DFT results

At the revTPSS level, tetragonal Ni2PdMoGe2 (#99) (sheared by +1.8% between the [110] and [001] axes) shows a N(E) within ~0.2 eV of E_F of 0.843 states/eV per atom.
According to HSE, rhombohedral CoBaSe2O8 (#148) (120° spin spiral) has a magnetic moment per atom of 0.00 μB/atom.
According to GGA-PBEsol, Sr2YScAg4Zn4 (C2/m) has a calculated E_g of 0.00 eV.
According to HSEsol, Rh3Ni3Ag2Al8 (P4/mmm) has a N(E) within ~0.4 eV of E_F of 0.279 states/eV per atom.
According to LDA, orthorhombic HgPbSe2 (#26) (remark: doubtful) has a m_e* of 0.49 m0.
According to HSE, rhombohedral Bi (#166) (sheared by +0.75% between the [1-100] and [11-20] axes) (remark: doubtful: the k-mesh, or the interpolation on it, may be too coarse) has a N(E) within ~0.2 eV of E_F of 0.046 states/eV per atom.
According to HSE06+D3(BJ), monoclinic C8H8BrNO2 (#4) has a m_e* of 3.92 m0.
At the r²SCAN level, cubic MoO2 (#205) (constrained to the RuO2 lattice) shows a bulk modulus of 415 GPa.
According to GGA-PBEsol, hexagonal Pd2Pt7 (#189) has a N(E) within ~0.2 eV of E_F of 1.873 states/eV per atom, a Hill-averaged shear modulus G_H of 36.97 GPa, a VRH Young's modulus of 106.0 GPa, a c11 of 329.3 GPa, a c12 of 280.0 GPa and a c13 of 168.8 GPa.
At the HSE06+D3 level, triclinic C2H7N3O2 (#2) (P = 2 GPa) shows a calculated min. direct gap of 5.098 eV.
According to r²SCAN, Ta5V3N6 (C2/m) has a heat of formation of -1.06 eV per atom.
According to LDA, rhombohedral ordered Hg0.5Mg0.5S (#160) has an average volume per atom of 23.2 Å³/atom.
According to r²SCAN, orthorhombic InMo3Cr2V6 (#71) (P = 9 GPa) has an average volume per atom of 13.5 Å³/atom.
According to HSE, Tl2VCl5Br (I4mm) has a largest single-site spin moment (m_max) of 1.239 μB.
According to MACE-MPA-0 (machine-learned potential), Sn4Pb2STe5 (P3m1) (+1.5% uniaxial strain along [11-20]) has an E_strain of -0.013 meV per atom and a uniaxial stress (tension positive) of 0.548 GPa.
According to rVV10, monoclinic C2CdN2Se2 (#14) has an average volume per atom of 20.5 Å³/atom.